Simulation summary

Li<sub>4</sub>ZnAl<sub>3</sub> [#115] by DFT-r2SCAN => colour CIELAB (L*) 78, colour CIELAB (a*) -2, colour CIELAB (b*) -7, colour CIELAB (C*) 8
BaCeTcN<sub>4</sub> [#11] by DFT-r2SCAN => electrons per atom (filled shells, Tc 4d) 4.5, band centre from the valence band top (filled shells, Tc 4d) -5.89 eV, electrons per atom (filled shells, N 2p) 4.0, band centre from the valence band top (filled shells, N 2p) -3.85 eV
Fe<sub>5</sub>Cu [#65] by DFT-r2SCAN => magnetic moment 2.2 μB per atom
Si<sub>3</sub>CCl<sub>7</sub> [#15] by r2SCAN+rVV10 => mean Bader basin volume (Si) 5.8 Å³, mean Bader basin volume (C) 18.3 Å³, mean Bader basin volume (Cl) 32.8 Å³
UVC<sub>2</sub> [#62] by DFT-r2SCAN => elastic constant (C11) 491 GPa, elastic constant (C12) 167 GPa, elastic constant (C13) 163 GPa, elastic constant (C22) 313 GPa, elastic constant (C23) 173 GPa, elastic constant (C33) 462 GPa
Hf<sub>4</sub>GaGeC<sub>2</sub> [#187] by DFT-r2SCAN => elastic constant (C11) 304 GPa, elastic constant (C12) 80.7 GPa, elastic constant (C13) 91.3 GPa, elastic constant (C33) 283 GPa, elastic constant (C44) 113 GPa
ErNiGa2 [Cmcm] by DFT-r2SCAN => formation energy -0.7 eV per atom
TaWNi<sub>6</sub> [#25] by DFT-r2SCAN => reflectance (450 nm) 59 %, reflectance (550 nm) 59 %, reflectance (633 nm) 59 %, reflectance (650 nm) 59 %
NiGa2GeO6 [C2/c] by r2SCAN+U => elastic constant (C11) 320 GPa, elastic constant (C12) 110 GPa, elastic constant (C13) 129 GPa, elastic constant (C22) 310 GPa, elastic constant (C23) 134 GPa, elastic constant (C33) 353 GPa
Ag<sub>2</sub>BiAlS<sub>4</sub> [#31] by DFT-r2SCAN => shear modulus 12.6 GPa, Young's modulus 34.8 GPa, Poisson ratio 0.38, density 5.04 g/cm³, hydrostatic bulk modulus 40.7 GPa, universal anisotropy index 1.4
Mg2CdCl6 [C2/m] by r2SCAN+rVV10 => energy above hull 7 meV/atom, cohesive energy 3.38 eV/atom, density 2.99 g/cm³
Pd<sub>8</sub>Pt<sub>2</sub>Zn [#12] by DFT-r2SCAN (remark: metallic, and in good metals electrons carry most of the heat) => bulk over shear modulus 3.59, longitudinal sound speed 4.47 km/s, transverse sound speed 2.02 km/s, mean sound speed 2.27 km/s, Debye temperature 276 K, minimum lattice thermal conductivity 0.79 W/(m K)